r2SCAN meta-GGA gives Tm5Ir4Ge10 in P4/mbm a ΔEf of -0.83 eV/atom.
r2SCAN+U+rVV10 gives Fr2MnCl6 in Fm-3m a ΔEf of -1.67 eV/atom.
r2SCAN meta-GGA gives Ba2LaNbO6 in I4/m a ΔEf of -3.29 eV/atom.
r2SCAN+rVV10 predicts that MgGa2Se4 (magnesium gallium selenide) in R-3m has a ΔEf of -0.91 eV/atom.
r2SCAN+rVV10 predicts that SrBi2As2 in R-3m has a ΔEf of -0.43 eV/atom.
r2SCAN+U gives KMnF4 (potassium tetrafluoromanganate(III)) in P2_1/c a ΔEf of -2.97 eV/atom.
r2SCAN meta-GGA gives ZrHg2In in P4/mmm a ΔEf of -0.25 eV/atom.
r2SCAN+U predicts that FeAlF6 in P-31c has a ΔEf of -3.23 eV/atom.